Calculated properties

We ran LAK on r2SCAN geometries on an O atom (bonded to 1 Ga and 3 Zn; 3.24 Å from the defect) at an O vacancy holding one H (charge +1; as H on metal; the missing O was bonded to 2 Ga and 1 Zn; nearest metals Ga at 1.6 Å, Ga at 2.0 Å, Zn at 2.5 Å, Zn at 3.1 Å and Zn at 3.3 Å) in amorphous gallium zinc oxide with an atomic Ga:Zn ratio of 1:1 (remark: such values missed their lab check; a learned potential made the glass) and found that its NQCC C_Q for ¹⁷O is -3.85 MHz. We ran r2SCAN with HSE06 band edges on interstitial Ru in Ga7AlAs8 [F-43m] (an ordered alloy) (remark: a lower state may be missing) and found that its zero-phonon line for electron capture in charge state +1 is 0.87 eV, its dFC (electron capture, initial charge state +1) is 0.13 eV, its mean phonon energy ħω for electron capture at q = +1 is 24 meV, its lower-bound Huang-Rhys factor for capture of an electron by the defect with charge +1 is 5.3, its classical ΔEb for nonradiative electron capture at charge +1 is 1.05 eV and its PL FWHM (300 K, electron capture, initial charge +1) is 0.20 eV. When W diffusion in fcc Rh (bulk) is calculated with DFT-PBEsol (remark: the same calculation in r2SCAN missed its lab check), the relative stability of substitutional W (energy above the lowest-energy W state there) is 0.00 eV and the ΔE(W_Rh–V_Rh) vs. the lowest-energy W configuration there is 1.96 eV. When the [11-2]-oriented open step edge on the (111) face of platinum [Fm-3m] (unreconstructed, one layer high, from the vicinal (465) surface with terraces 13.8 Å wide, for the Pt atom with 8 neighbours within 3.32 Å) is calculated with DFT-PBEsol, the displacement u⊥ from the bulk lattice site (normal to the vicinal plane, positive outwards) is -0.13 angstrom, the average relative bond-length change Δd/d_bulk is -1.2 % and the mean energy of the filled d states (EF set to zero) is -2.71 eV. When Re diffusing by the vacancy mechanism in niobium nitride Nb4N3 [I4/mmm] (on Nb's site, paired with a vacancy of Nb) is calculated with DFT-r2SCAN (remark: this method missed its lab check), the activation energy of diffusion at a fixed vacancy concentration is 3.55 eV. We ran DFT-r2SCAN on an O atom (bonded to 1 In and 3 Zn; 2.92 Å from the defect) at an O vacancy holding one H (charge -1; as H on metal; the missing O was bonded to 1 In and 3 Zn; nearest metals Zn at 2.2 Å, Zn at 2.2 Å, Zn at 2.2 Å, In at 2.3 Å and Zn at 2.7 Å) in amorphous indium zinc oxide with an atomic In:Zn ratio of 1:1 (remark: such values missed their lab check; a learned potential made the glass; it may ionize in a larger cell; metals trap two of the electrons, and in HSE06 such forms are almost never as stable as charge +1) and found that its NQCC C_Q for ¹⁷O is -1.69 MHz and its asymmetry parameter η of the electric field gradient tensor is 0.82. We ran rev-vdW-DF2 on AlH(CH3) adsorbed on Al/Ni-terminated NiAl(110) precovered with 3.0 Me-amd per nm² (1.64 nm² cell, Me-amd: N,N'-dimethylacetamidinate) (remark: this method missed its lab check on clean surfaces; the clean surface's cell may differ in width) and found that its change in E_ads with respect to the pristine surface (positive = less strongly bound) is 0.07 eV. When oxygen interstitial in a-In2O3 is calculated with DFT-r2SCAN (remark: a learned potential made the glass; not checked against measurements, and a related check on crystals missed), the standard deviation over sites of the Fermi level at which charge states 0 and -2 have equal formation energy is 0.22 eV and the standard deviation of ε(0/-2) − E_VBM across sites is 0.27 eV. When the removal of one surface atom as Si(g) on O/Si0.5Ge0.5(100)-p(2×2) (buckled dimers) at 3.3 O nm⁻², from the clean surface (1.23 nm² cell) is calculated with RPBE//r2SCAN+rVV10 (remark: not checked against measurements; a rebuilt layer, which a real surface needn't reach; an upper bound; one random arrangement of the alloy), the ΔE_removal at the most favorable site found, with any ligands drawn from the surface is 5.85 eV. We ran r2SCAN+rVV10 on a single HF molecule on suspended graphene with a two-atom vacancy surrounded by 4 N dopants substituting the rim carbons (at the transition state for passing through) and found that its harmonic wavenumber ν̃ of the highest-frequency guest mode (rigid membrane) is 1683 cm^-1, its ω_harm of the guest (2nd highest mode, fixed sheet) is 1439 cm^-1, its harmonic vib. freq. of the guest (3rd highest, fixed host) is 1094 cm^-1, its 4th highest harmonic vibrational frequency of the guest with the sheet fixed is 529 cm^-1, its 5th highest harmonic vibrational frequency of the guest with the sheet fixed is 378 cm^-1 and its frozen-sheet imaginary wave number ν̃‡ along the reaction coordinate is 220 cm^-1. When Zr(cyclo[CCHCHCHCH])Cl3 adsorbed on Si-terminated ZrSi2(021) (axes c < a < b) is calculated with rev-vdW-DF2 (remark: this method missed its lab check), the energy of formation from Zr(s), CH4(g), HCl(g) and H2(g) is -0.79 eV. When (Ca, Ge) co-doped layered hexagonal GaN with 4.17% Ca and 4.17% Ge on the cation sites, layers held flat (stress-free, one quasi-random Ga44Ca2Ge2N48 cell) is calculated with r2SCAN+rVV10, the effective coordination number around N is 3.6 and the average bond length lav of N is 1.951 angstrom. When substitutional Hf in bcc iron [Im-3m] is calculated with RPBE (remark: this method missed its lab check), the elastic dipole P, with Pij = P δij (positive for expansion of the host) is 11.3 eV. When the reaction Ni(CH2CHCH2)2(g) + 4 SiH3N(CH3)2(g) → NiSi2(s) + 2 SiH3CH2CHCH2(g) + 4 HN(CH3)2(g) + H2(g) is calculated with ωB97M(2) with measured sublimation enthalpies and rev-vdW-DF2's formation energy of the solid (remark: the same calculation in ωB97M-V missed its lab check), the reaction enthalpy at 298 K is -0.22 eV. We ran rev-vdW-DF2 on HI on RuAl(100) with Al termination and an I precoverage of 5.6 per nm² (1.07 nm² cell) (remark: an adsorbed state may be short-lived) and found that its shortest I–Al bond length between adsorbate and surface is 2.94 angstrom and its intramolecular I–H bond length of the adsorbed species is 1.67 angstrom. We ran HISS on Cl replacing Se in 2H-tungsten diselenide (net spin 0 μB at charge +1 and 1 μB at charge 0) (remark: the carrier changes its orbital on the way; from an extrapolated curve; such barriers missed their lab check, and real ones can be far lower) and found that its height of the crossing point above the initial-state minimum in the configuration coordinate diagram, electron capture at q = +1 is 0.06 eV.